Simulation summary

Within RPBE, a (001) slab of anticotunnite Na2S (8.3 Å thick film) is found to have a conduction band minimum below the vacuum level of 1.8 eV.